Calculated properties

crystal & space group & system & theory & result & lab value \\
\hline
YAlO3 & R32 & +1.2% uniaxial strain along [1-100] & DFT-PBEsol & lattice constant a 5.378 Å; lattice constant c 13.71 Å; density 4.793 g/cm³; mean distance to the nearest neighbour 2.003 Å; shortest distance from Al to its first shell of neighbours 1.955 Å; longest distance from Al to its first shell of neighbours 1.996 Å & unstrained YAlO3 (perovskite, Pnma): density 5.35 g/cm³ (from unit-cell volume) \\
MnTe & Cmc21 & - & DFT-PBEsol & lattice constant a 4.379 Å; lattice constant b 7.384 Å; lattice constant c 7.182 Å; density 5.220 g/cm³; mean distance to the nearest neighbour 2.654 Å; shortest distance from Te to its first shell of neighbours 2.654 Å & MnTe (hexagonal, P63/mmc): density 6 g/cm³ (298 K) \\
CdTe5 & Pmna & - & DFT-PBEsol & lattice constant a 7.865 Å; lattice constant b 6.090 Å; lattice constant c 7.700 Å; density 6.758 g/cm³; mean distance to the nearest neighbour 2.995 Å & - \\
InGa3Al2N6 & P3m1 & - & DFT-PBEsol & lattice constant a 3.210 Å; lattice constant c 15.74 Å; density 5.461 g/cm³; mean distance to the nearest neighbour 1.937 Å; shortest distance from N to its first shell of neighbours 1.871 Å; longest distance from N to its first shell of neighbours 2.173 Å & - \\
shandite Ni3Pb2S2 & - & (0001) plane strained biaxially by +1.5% & DFT (r2SCAN) & lattice constant a 5.711 Å; lattice constant c 13.46 Å; density 8.581 g/cm³; mean distance to the nearest neighbour 2.353 Å; shortest distance from S to its first shell of neighbours 2.166 Å; longest distance from S to its first shell of neighbours 2.166 Å & unstrained Ni3Pb2S2 (shandite, R-3m): a = 5.576, c = 13.658 Å; unstrained Ni3Pb2S2 (shandite, R-3m): density 8.87 g/cm³ (calculated from X-ray cell) \\
BaY2Ta2O9 & I4/mmm & P = 4 GPa & DFT (r2SCAN) & lattice constant a 3.932 Å; lattice constant c 24.02 Å; density 7.343 g/cm³; mean distance to the nearest neighbour 2.078 Å; mean distance from the Ba site to its 12 nearest neighbours 2.803 Å & - \\
HfO2 & P42/nmc & - & DFT-PBEsol & lattice constant a 3.552 Å; lattice constant c 5.131 Å; density 10.80 g/cm³; mean distance to the nearest neighbour 2.057 Å; shortest distance from Hf to another atom 2.057 Å & HfO2 (tetragonal, P42/nmc): density 10010 kg/m³, or 10.01 g/cm³ \\
AgZn2GaO4 & P2/m & uniaxial strain ε = -1.2% along [001] & DFT-PBEsol & lattice constant a 5.405 Å; lattice constant b 2.961 Å; lattice constant c 6.168 Å; density 6.870 g/cm³; mean distance to the nearest neighbour 2.005 Å; shortest distance from Ga to its first shell of neighbours 1.985 Å & - \\